{"formula": "Al3PAs2", "sg": "I-4m2, #119", "case": "cell parameters taken from Al3PSb2", "xc": "r²SCAN", "calculated lowest direct bandgap [eV]": 1.607}